Relaxed structures from a DFT study of Hf on Ga's site near the interface of amorphous HfO2 on amorphous InGa3Zn2O8

They can include metastable forms and reference structures, such as a clean host or a free molecule. Learned potentials proposed many of the starting structures, and made any amorphous part.

A periodic cell (Ga29Hf41In10O160Zn20, charge +1), relaxed in r2SCAN:
260
Lattice="11 0 0 0 11 0 0 0 25.96" pbc="T T T"
O 6.233 8.449 0.009
Ga 0.863 4.879 0.159
O 0.624 1.372 0.405
Ga 1.8 9.407 0.545
O 4.267 0.016 0.661
O 4.506 5.773 0.739
O 10.269 5.873 0.94
O 0.453 8.163 0.861
O 3.422 8.484 0.912
Zn 4.759 1.912 0.964
In 9.745 2.483 1.101
O 7.715 9.992 1.292
Zn 7.291 0.878 1.674
O 1.817 5.557 1.653
O 7.177 5.879 1.704
Zn 7.062 8.002 1.748
In 9.806 9.853 1.782
Zn 5.689 4.59 2.001
O 1.073 10.418 1.957
Ga 1.417 1.33 2.137
O 6.216 2.647 2.113
Ga 4.503 9.796 2.08
O 3.162 2.065 2.182
Ga 0.503 6.82 2.256
O 8.998 7.809 2.319
O 0.599 3.075 2.405
In 3.468 6.797 2.436
O 9.339 0.898 2.469
Ga 8.885 5.658 2.526
O 8.913 3.765 2.596
Zn 2.59 3.883 2.667
O 5.787 0.084 2.949
O 5.248 8.101 2.852
O 1.709 7.886 3.163
O 4.232 4.881 3.333
O 3.374 10.205 3.492
Zn 7.497 2.921 3.589
O 10.574 5.858 3.556
Zn 4.082 1.056 3.694
Ga 1.537 9.701 3.723
Ga 0.132 4.122 3.884
O 10.306 9.697 3.971
O 1.179 0.799 4.092
O 8.182 6.092 4.337
In 9.046 8.024 4.427
Ga 6.735 10.639 4.43
In 10.081 0.843 4.487
O 1.859 4.37 4.586
Ga 5.449 7.837 4.71
O 7.084 8.88 4.729
O 3.536 6.915 4.783
O 8.018 0.936 4.965
O 10.243 2.993 5.046
O 6.542 3.567 5.091
Ga 3.508 5.052 5.088
O 3.685 2.086 5.223
Ga 7.204 5.174 5.544
O 1.66 9.335 5.583
O 5.86 6.385 5.771
O 5.793 0.239 5.909
In 1.928 1.358 6.008
Ga 2.761 7.989 6.051
Zn 5.03 2.932 6.225
O 4.563 8.661 6.338
O 9.825 8.01 6.374
O 10.884 0.461 6.615
Zn 0.065 9.461 6.636
Ga 7.359 1.017 6.749
Ga 10.442 3.403 6.813
O 3.789 4.566 6.895
Ga 4.699 10.356 7.076
O 8.026 5.079 7.236
O 10.723 5.168 7.241
O 1.198 2.912 7.288
O 3.018 0.065 7.369
Zn 1.672 5.18 7.549
O 2.085 7.164 7.538
Zn 5.611 7.245 7.454
O 6.313 2.303 7.562
Hf 9.289 6.621 7.622
O 9.16 2.364 7.657
O 8.326 10.751 7.757
O 7.438 7.659 8.14
Ga 9.896 0.662 8.235
O 5.802 10.404 8.531
O 0.396 9.743 8.637
In 7.686 3.542 8.713
Ga 2.188 10.303 8.849
Ga 4.212 4.611 8.899
O 4.545 6.627 8.922
Ga 7.429 9.411 8.851
Zn 1.784 2.552 9.037
O 3.807 2.779 9.137
Zn 5.459 1.454 9.182
Ga 2.738 7.279 9.336
O 10.11 6.965 9.376
O 3.443 9.091 9.429
O 2.426 5.325 9.526
O 6.022 4.592 9.574
O 1.932 0.719 9.944
O 9.909 0.972 10.068
O 7.156 1.987 10.1
Ga 10.719 8.703 10.069
O 8.902 9.359 10.145
In 6.271 6.596 10.251
O 6.381 8.786 10.441
O 8.837 4.15 10.473
O 1.366 7.796 10.578
Ga 4.777 9.773 10.658
O 4.789 0.59 10.752
O 1.155 3.059 10.771
Ga 9.532 5.852 10.802
Ga 8.294 0.867 11.029
Zn 0.507 0.414 11.162
In 3.32 1.934 11.223
O 8.091 6.838 11.222
Ga 1.849 4.748 11.365
Zn 7.241 3.426 11.589
O 3.559 3.977 11.651
O 10.994 5.239 11.686
Ga 7.902 8.789 11.694
O 0.093 9.554 11.846
O 5.07 6.621 11.931
In 10.284 3.083 12.042
O 7.614 10.648 12.221
O 4.436 9.248 12.362
O 8.36 2.049 12.504
Ga 1.163 7.962 12.475
Ga 4.705 4.998 12.575
O 10.968 1.225 12.827
O 2.121 6.249 12.803
O 2.792 0.868 12.913
O 6.222 4.064 12.991
Zn 5.685 8.017 13.217
O 1.279 3.643 13.346
O 10.577 7.329 13.338
O 7.587 8.229 13.4
Zn 10.377 10.354 13.476
Zn 3.444 10.156 13.629
O 9.699 4.164 13.808
Hf 0.267 5.458 13.871
Hf 7.396 0.769 14.1
Hf 1.555 1.86 14.126
O 2.08 8.558 14.057
O 4.29 5.186 14.41
Zn 8.923 7.397 14.531
O 5.709 1.984 14.732
Hf 3.179 6.889 14.721
O 8.924 10.651 14.727
O 4.913 7.907 14.984
O 0.547 10.795 15.044
Hf 5.753 3.976 15.07
O 8.443 2.112 15.34
O 6.115 10.574 15.256
O 1.667 5.631 15.37
O 3.016 2.376 15.504
O 3.29 10.523 15.512
O 7.343 5.034 15.592
O 10.081 5.924 15.599
O 0.366 2.2 15.755
Hf 9.144 4.054 15.82
Hf 9.931 0.837 16.103
Hf 4.59 0.929 16.131
O 7.959 7.847 16.162
Hf 1.555 9.44 16.162
Hf 6.176 8.836 16.424
O 2.692 7.651 16.603
O 10.985 8.089 16.694
O 5.407 3.962 17.048
Hf 1.825 2.982 17.149
O 10.961 4.115 17.07
Hf 0.686 6.191 17.08
O 10.135 10.372 17.49
O 5.959 1.213 17.6
O 5.483 7.188 17.569
O 8.447 4.272 17.733
Hf 9.137 8.484 17.74
Hf 6.857 5.622 17.809
O 9.517 1.831 17.874
O 3.499 1.865 17.891
O 4.93 9.734 17.879
O 7.495 9.692 17.883
O 2.148 10.085 17.892
O 2.188 4.817 18.015
Hf 3.686 8.084 18.43
O 1.045 1.775 18.554
O 8.241 6.845 18.696
Hf 5.276 2.839 18.799
Hf 10.06 3.648 18.913
O 10.756 5.768 18.913
O 1.661 7.517 18.989
Hf 10.08 0.418 19.242
Hf 6.416 10.946 19.197
Hf 2.684 0.495 19.316
O 6.104 4.758 19.439
O 10.137 8.44 19.542
O 3.842 6.454 19.662
O 6.921 2.1 19.789
Hf 1.787 5.623 19.919
O 4.637 0.939 19.984
O 3.273 9.427 20.082
O 8.361 10.811 20.098
O 0.781 10.791 20.179
O 0.741 3.9 20.326
O 8.881 4.535 20.301
O 9.875 2.077 20.448
O 4.184 3.453 20.426
Hf 9.462 6.516 20.456
Hf 0.966 8.776 20.505
O 6.132 9.75 20.897
O 2.373 1.596 21.126
Hf 4.743 5.338 21.173
Hf 7.586 3.281 21.27
O 0.405 6.798 21.275
O 8.05 7.702 21.323
Hf 0.571 2.281 21.519
O 2.663 5.61 21.746
Hf 8.086 9.649 21.789
Hf 4.376 9.064 21.858
O 10.256 9.477 21.922
Hf 4.214 2.023 21.99
O 6.636 4.93 21.992
O 5.279 7.195 22.014
O 2.281 8.458 22.138
O 6.223 2.163 22.505
O 9.129 5.764 22.527
O 4.253 10.982 22.522
O 8.703 2.81 22.906
O 4.239 3.986 22.893
Hf 7.22 6.712 22.955
O 0.504 3.474 23.119
Hf 1.628 6.787 23.066
O 0.423 0.95 23.23
O 7.108 8.765 23.448
O 8.652 10.776 23.471
Hf 10.649 10.17 23.721
Hf 9.691 4.349 23.815
O 3.176 1.738 24.015
O 0.348 8.237 23.979
O 4.236 8.942 24.014
Hf 7.107 2.248 24.399
O 3.082 6.367 24.414
O 0.292 5.814 24.497
O 5.776 5.991 24.471
Hf 3.932 10.886 24.552
O 6.08 0.353 24.712
Hf 1.278 2.175 24.671
Hf 4.131 4.5 24.767
O 8.399 6.785 24.775
O 8.031 4.014 24.989
O 1.916 10.359 24.959
Hf 7.485 9.961 25.115
Hf 4.608 7.48 25.345
O 5.428 3.045 25.406
Hf 10.18 7.387 25.383
O 10.67 3.52 25.517
O 2.326 3.834 25.477
O 9.599 9.466 25.482
Zn 7.226 5.548 25.791
O 8.224 1.375 25.889

A periodic cell (Ga29Hf41In10O160Zn20, charge +1), relaxed in r2SCAN:
260
Lattice="11 0 0 0 11 0 0 0 25.96" pbc="T T T"
O 6.234 8.44 -0.001
Ga 0.843 4.871 0.137
O 0.61 1.335 0.377
Ga 1.789 9.385 0.536
O 4.267 0 0.657
O 4.5 5.765 0.707
O 0.445 8.14 0.85
O 10.244 5.857 0.922
O 3.418 8.473 0.9
Zn 4.752 1.895 0.966
In 9.73 2.463 1.093
O 7.702 9.986 1.289
O 1.8 5.552 1.616
Zn 7.283 0.868 1.683
O 7.162 5.861 1.695
Zn 7.045 7.996 1.748
In 9.791 9.835 1.784
O 1.056 10.392 1.948
Zn 5.682 4.57 1.98
Ga 1.397 1.297 2.12
O 6.215 2.63 2.109
Ga 4.498 9.786 2.084
O 3.141 2.04 2.169
Ga 0.488 6.799 2.244
O 8.975 7.796 2.313
O 0.555 3.03 2.358
In 3.459 6.796 2.407
O 9.329 0.877 2.467
Ga 8.863 5.645 2.516
O 8.909 3.747 2.615
Zn 2.549 3.866 2.587
O 5.247 8.092 2.847
O 5.774 0.074 2.956
O 1.692 7.866 3.149
O 4.202 4.875 3.26
O 10.547 5.843 3.534
O 3.358 10.19 3.486
Zn 7.474 2.904 3.61
Zn 4.069 1.048 3.697
Ga 1.526 9.676 3.72
Ga 0.067 4.082 3.828
O 10.29 9.67 3.972
O 1.161 0.766 4.083
O 8.172 6.063 4.338
In 9.03 7.998 4.425
Ga 6.722 10.619 4.434
In 10.065 0.818 4.49
O 1.808 4.343 4.456
O 3.544 6.921 4.744
Ga 5.442 7.811 4.718
O 7.076 8.86 4.721
O 7.996 0.935 4.955
O 10.232 2.968 5.045
Ga 3.437 5.037 4.979
O 6.5 3.547 5.105
O 3.691 2.017 5.259
Ga 7.194 5.143 5.545
O 1.655 9.297 5.582
O 5.882 6.378 5.787
O 5.796 0.186 5.932
In 1.928 1.283 6.004
Ga 2.768 7.957 6.054
Zn 4.929 3.023 6.296
O 9.796 7.987 6.384
O 4.568 8.602 6.376
O 10.862 0.416 6.605
Zn 0.06 9.424 6.637
Ga 7.326 1.028 6.735
O 3.679 4.586 6.735
Ga 10.475 3.393 6.803
Ga 4.702 10.304 7.09
O 8.031 5.048 7.245
O 10.798 5.15 7.241
O 1.202 2.832 7.287
O 3.022 0.012 7.383
Zn 1.838 5.106 7.498
Zn 5.542 7.104 7.496
O 6.286 2.315 7.563
O 9.172 2.362 7.642
Hf 9.331 6.562 7.615
O 2.124 7.137 7.559
O 8.295 10.756 7.762
Ga 9.877 0.659 8.217
O 7.409 7.586 8.22
O 0.411 9.709 8.631
O 5.785 10.362 8.562
In 7.698 3.516 8.71
Ga 7.431 9.384 8.85
Ga 2.199 10.251 8.861
Zn 1.787 2.534 9.035
O 4.572 6.503 9.046
Zn 5.478 1.407 9.17
O 3.828 2.772 9.159
O 10.13 6.948 9.367
Ga 2.734 7.239 9.361
O 3.462 9.041 9.447
Ga 4.221 4.561 9.524
O 2.385 5.326 9.611
O 1.945 0.682 9.943
O 6.134 4.538 9.853
O 9.927 0.979 10.056
O 7.176 1.944 10.066
Ga 10.724 8.693 10.066
O 8.924 9.355 10.137
In 6.381 6.64 10.263
O 8.898 4.134 10.446
O 6.424 8.809 10.485
O 1.359 7.807 10.596
Ga 4.795 9.763 10.658
O 4.799 0.585 10.759
O 1.264 3.024 10.813
Ga 9.574 5.84 10.79
Ga 8.312 0.871 11.025
Zn 0.505 0.408 11.152
In 3.31 1.91 11.215
O 8.176 6.849 11.282
Zn 7.195 3.447 11.53
O 3.724 4.083 11.484
Ga 1.864 4.739 11.457
O 0.002 5.201 11.711
Ga 7.959 8.808 11.72
O 5.16 6.656 11.949
O 0.089 9.568 11.862
In 10.261 3.082 12.016
O 7.669 10.66 12.239
O 4.437 9.259 12.369
O 8.348 2.08 12.481
Ga 1.171 7.982 12.486
Ga 4.799 5.05 12.61
O 0.01 1.267 12.82
O 2.147 6.269 12.807
O 2.85 0.907 12.95
O 6.26 4.048 13.032
Zn 5.716 8.067 13.232
O 1.435 3.71 13.308
O 10.601 7.323 13.348
O 7.618 8.261 13.425
Zn 10.395 10.386 13.483
Zn 3.462 10.167 13.645
O 9.797 4.103 13.844
Hf 0.288 5.467 13.887
Hf 7.413 0.785 14.107
Hf 1.593 1.92 14.115
O 2.092 8.566 14.066
O 4.291 5.182 14.408
Zn 8.941 7.406 14.545
Hf 3.192 6.902 14.728
O 8.942 10.669 14.734
O 5.723 1.982 14.751
O 4.928 7.908 14.989
O 0.562 10.801 15.046
Hf 5.755 3.968 15.093
O 8.461 2.121 15.343
O 6.132 10.575 15.256
O 1.681 5.639 15.381
O 3.046 2.393 15.513
O 3.302 10.521 15.524
O 7.349 5.03 15.601
O 10.083 5.93 15.597
O 0.402 2.214 15.742
Hf 9.153 4.06 15.834
Hf 9.959 0.849 16.102
Hf 4.603 0.923 16.143
O 7.966 7.846 16.172
Hf 1.559 9.446 16.167
Hf 6.187 8.841 16.433
O 2.702 7.658 16.607
O 10.992 8.091 16.696
O 5.409 3.973 17.067
O 10.971 4.12 17.072
Hf 0.696 6.197 17.092
Hf 1.841 2.987 17.157
O 10.146 10.377 17.484
O 5.972 1.217 17.606
O 5.492 7.193 17.577
O 8.454 4.274 17.743
Hf 9.145 8.489 17.745
Hf 6.864 5.624 17.821
O 9.534 1.838 17.869
O 3.509 1.864 17.896
O 4.936 9.743 17.877
O 7.503 9.696 17.89
O 2.152 10.088 17.898
O 2.198 4.823 18.018
Hf 3.693 8.086 18.435
O 1.056 1.775 18.552
O 8.248 6.848 18.701
Hf 5.283 2.84 18.809
Hf 10.071 3.651 18.919
O 10.761 5.77 18.915
O 1.665 7.518 18.987
Hf 10.087 0.419 19.24
Hf 6.426 10.951 19.205
Hf 2.692 0.495 19.32
O 6.116 4.756 19.451
O 10.143 8.445 19.543
O 3.846 6.454 19.665
O 6.929 2.098 19.792
Hf 1.794 5.626 19.924
O 4.646 0.94 19.987
O 3.279 9.429 20.082
O 8.371 10.814 20.1
O 0.785 10.795 20.181
O 0.751 3.899 20.322
O 8.889 4.535 20.305
O 9.883 2.078 20.444
O 4.186 3.454 20.428
Hf 9.466 6.517 20.461
Hf 0.97 8.78 20.507
O 6.139 9.754 20.898
O 2.38 1.596 21.123
Hf 4.744 5.337 21.181
Hf 7.586 3.286 21.27
O 0.409 6.798 21.273
O 8.056 7.706 21.321
Hf 0.576 2.277 21.515
O 2.665 5.609 21.748
Hf 8.094 9.652 21.792
Hf 4.381 9.065 21.857
O 10.263 9.477 21.924
Hf 4.215 2.023 21.996
O 6.637 4.929 21.997
O 5.283 7.197 22.008
O 2.282 8.458 22.136
O 6.223 2.163 22.502
O 9.129 5.764 22.524
O 4.253 10.981 22.52
O 8.701 2.804 22.901
O 4.238 3.984 22.895
Hf 7.22 6.715 22.951
O 0.5 3.469 23.112
Hf 1.626 6.788 23.066
O 0.429 0.942 23.219
O 7.109 8.768 23.444
O 8.658 10.775 23.473
Hf 10.655 10.166 23.727
Hf 9.684 4.341 23.81
O 3.173 1.73 24.015
O 0.342 8.229 23.976
O 4.237 8.938 24.004
Hf 7.098 2.243 24.399
O 3.076 6.364 24.407
O 0.282 5.806 24.484
O 5.774 5.988 24.455
Hf 3.926 10.878 24.551
O 6.073 0.349 24.704
Hf 1.27 2.168 24.665
Hf 4.123 4.497 24.773
O 8.387 6.779 24.768
O 1.913 10.335 24.948
O 8.027 4.005 24.989
Hf 7.482 9.962 25.115
Hf 4.611 7.474 25.332
O 5.421 3.04 25.41
Hf 10.168 7.379 25.376
O 10.661 3.502 25.506
O 2.317 3.825 25.474
O 9.593 9.457 25.483
Zn 7.216 5.542 25.78
O 8.214 1.361 25.884

A periodic cell (Ga29Hf41In10O160Zn20, net moment 1 μB), relaxed in r2SCAN:
260
Lattice="11 0 0 0 11 0 0 0 25.96" pbc="T T T"
Ga 0.857 4.872 0.173
O 0.626 1.369 0.395
Ga 1.806 9.395 0.545
O 4.264 0.012 0.653
O 4.51 5.764 0.724
O 0.486 8.127 0.836
O 10.267 5.862 0.94
O 3.434 8.48 0.903
Zn 4.761 1.907 0.976
In 9.735 2.483 1.102
O 7.705 9.995 1.29
Zn 7.291 0.88 1.686
O 1.822 5.551 1.655
O 7.176 5.883 1.705
Zn 7.064 8.004 1.757
In 9.8 9.856 1.788
O 1.061 10.408 1.942
Zn 5.706 4.583 2.03
Ga 1.409 1.327 2.136
O 6.225 2.64 2.111
Ga 4.503 9.797 2.084
O 3.158 2.063 2.174
Ga 0.505 6.815 2.257
O 9.009 7.815 2.304
O 0.592 3.078 2.393
In 3.47 6.796 2.439
O 9.336 0.897 2.463
Ga 8.882 5.646 2.531
O 8.895 3.757 2.59
Zn 2.599 3.877 2.674
O 5.25 8.101 2.845
O 5.776 0.083 2.952
O 1.708 7.888 3.155
O 4.239 4.891 3.329
O 3.361 10.203 3.482
Zn 7.512 2.874 3.618
O 10.572 5.853 3.553
Zn 4.07 1.052 3.701
Ga 1.525 9.701 3.724
Ga 0.14 4.12 3.885
O 10.312 9.696 3.965
O 1.179 0.802 4.076
O 8.176 6.099 4.325
In 9.046 8.028 4.424
Ga 6.731 10.651 4.438
In 10.082 0.844 4.494
O 1.869 4.373 4.57
Ga 5.447 7.848 4.712
O 7.086 8.888 4.718
O 3.532 6.922 4.784
O 8.006 0.977 4.942
O 10.238 3.003 5.045
O 6.531 3.576 5.082
Ga 3.516 5.059 5.094
O 3.683 2.093 5.219
Ga 7.199 5.179 5.537
O 1.655 9.335 5.584
O 5.859 6.394 5.77
O 5.808 0.245 5.927
In 1.926 1.365 6.013
Ga 2.76 7.995 6.062
Zn 5.025 2.945 6.227
O 4.564 8.67 6.341
O 9.819 8.017 6.375
O 10.877 0.468 6.61
Zn 0.063 9.468 6.643
Ga 7.377 1.053 6.749
Ga 10.435 3.41 6.816
O 3.785 4.573 6.906
Ga 4.703 10.366 7.086
O 8.014 5.093 7.235
O 10.712 5.18 7.241
O 1.196 2.936 7.291
O 3.02 0.072 7.378
O 2.08 7.17 7.55
Zn 5.611 7.253 7.456
O 6.303 2.319 7.569
O 9.144 2.366 7.65
Zn 1.668 5.181 7.552
Hf 9.282 6.629 7.623
O 8.319 10.764 7.765
Ga 9.898 0.666 8.246
O 7.434 7.667 8.158
O 0.387 9.76 8.647
O 5.785 10.401 8.56
In 7.68 3.556 8.715
Ga 4.211 4.616 8.902
O 4.547 6.63 8.927
Ga 7.426 9.424 8.86
Ga 2.185 10.31 8.854
Zn 1.773 2.547 9.041
Zn 5.453 1.456 9.183
O 3.799 2.786 9.156
Ga 2.736 7.286 9.346
O 10.104 6.971 9.38
O 2.425 5.338 9.545
O 3.434 9.096 9.451
O 6.019 4.59 9.614
O 1.936 0.722 9.964
O 9.899 0.992 10.087
O 7.151 1.994 10.102
Ga 10.715 8.711 10.075
O 8.901 9.369 10.161
In 6.273 6.607 10.254
O 8.839 4.153 10.488
O 6.383 8.791 10.461
O 1.355 7.801 10.591
Ga 4.779 9.784 10.658
O 4.806 0.603 10.777
O 1.137 3.067 10.778
Ga 9.529 5.86 10.802
Ga 8.279 0.872 11.036
Zn 0.496 0.426 11.168
In 3.324 1.939 11.226
O 8.093 6.842 11.243
Ga 1.841 4.754 11.358
Zn 7.212 3.431 11.577
O 3.542 3.981 11.677
O 10.994 5.258 11.696
Ga 7.902 8.792 11.706
O 5.068 6.632 11.94
O 0.092 9.569 11.862
In 10.263 3.09 12.028
O 7.612 10.652 12.239
O 4.427 9.26 12.367
O 8.333 2.057 12.517
Ga 1.158 7.979 12.484
Ga 4.699 5.009 12.574
O 10.959 1.243 12.842
O 2.119 6.27 12.822
O 2.792 0.885 12.929
O 6.216 4.075 12.999
Zn 5.677 8.031 13.218
O 1.279 3.662 13.358
O 10.576 7.346 13.358
O 7.578 8.24 13.415
Zn 10.366 10.364 13.481
Zn 3.438 10.17 13.631
O 9.697 4.169 13.81
Hf 0.264 5.468 13.871
Hf 7.393 0.779 14.1
Hf 1.548 1.882 14.122
O 2.076 8.574 14.073
O 4.285 5.195 14.417
Zn 8.921 7.412 14.534
O 5.705 1.991 14.733
Hf 3.172 6.894 14.72
O 8.914 10.658 14.738
O 4.906 7.916 14.99
Hf 5.746 3.984 15.067
O 0.531 10.789 15.056
O 8.444 2.121 15.348
O 6.106 10.582 15.267
O 1.662 5.638 15.376
O 3.015 2.39 15.51
O 3.288 10.534 15.521
O 7.334 5.044 15.596
O 10.076 5.932 15.606
O 0.372 2.193 15.766
Hf 9.136 4.066 15.815
Hf 9.926 0.84 16.109
Hf 4.585 0.941 16.13
O 7.953 7.854 16.166
Hf 1.555 9.443 16.159
Hf 6.169 8.841 16.426
O 2.687 7.652 16.61
O 10.981 8.096 16.702
O 5.405 3.956 17.05
O 10.956 4.116 17.067
Hf 0.68 6.197 17.081
Hf 1.821 2.983 17.153
O 10.12 10.376 17.5
O 5.949 1.209 17.607
O 5.478 7.185 17.569
O 8.441 4.271 17.731
Hf 9.131 8.487 17.744
Hf 6.85 5.621 17.809
O 9.511 1.831 17.883
O 3.492 1.868 17.897
O 4.928 9.726 17.894
O 7.487 9.692 17.893
O 2.143 10.091 17.895
O 2.183 4.819 18.018
Hf 3.681 8.082 18.433
O 1.038 1.778 18.562
O 8.235 6.844 18.695
Hf 5.272 2.839 18.803
Hf 10.054 3.647 18.909
O 10.751 5.768 18.911
O 1.655 7.518 18.992
Hf 10.075 0.419 19.25
Hf 6.409 10.944 19.206
Hf 2.676 0.496 19.321
O 6.093 4.76 19.437
O 10.133 8.44 19.545
O 3.836 6.453 19.668
O 6.917 2.098 19.79
Hf 1.782 5.624 19.921
O 4.631 0.937 19.988
O 3.264 9.426 20.087
O 8.358 10.811 20.105
O 0.777 10.79 20.183
O 0.731 3.903 20.325
O 8.868 4.532 20.288
O 4.179 3.451 20.429
O 9.864 2.08 20.457
Hf 9.459 6.512 20.453
Hf 0.963 8.775 20.511
O 6.131 9.752 20.91
O 2.364 1.604 21.128
Hf 4.739 5.334 21.179
Hf 7.591 3.275 21.274
O 0.403 6.795 21.274
O 8.048 7.699 21.317
Hf 0.56 2.288 21.525
O 2.656 5.602 21.746
Hf 8.091 9.644 21.795
Hf 4.37 9.06 21.861
O 10.259 9.477 21.924
Hf 4.207 2.022 21.996
O 6.635 4.923 21.989
O 5.28 7.193 22.011
O 2.278 8.452 22.142
O 6.219 2.157 22.498
O 9.13 5.752 22.504
O 4.236 10.979 22.518
O 8.697 2.817 22.915
O 4.239 3.987 22.897
Hf 7.224 6.704 22.951
O 0.486 3.481 23.119
Hf 1.625 6.778 23.072
O 0.42 0.95 23.229
O 7.138 8.749 23.458
O 8.658 10.775 23.471
Hf 10.654 10.165 23.728
Hf 9.673 4.366 23.835
O 3.167 1.734 24.011
O 0.335 8.224 23.968
O 4.247 8.941 24.011
Hf 7.1 2.237 24.399
O 3.089 6.371 24.405
O 0.294 5.808 24.5
O 5.782 5.986 24.462
Hf 3.921 10.882 24.552
O 6.07 0.343 24.694
Hf 1.269 2.183 24.669
Hf 4.133 4.5 24.779
O 8.423 6.715 24.755
O 1.909 10.336 24.946
O 8.023 3.993 25.01
Hf 7.487 9.972 25.123
Hf 4.618 7.477 25.347
O 5.421 3.032 25.398
Hf 10.181 7.38 25.388
O 10.664 3.516 25.517
O 2.321 3.838 25.47
O 9.598 9.452 25.483
Zn 7.213 5.534 25.798
O 8.22 1.344 25.871
O 6.257 8.431 25.955
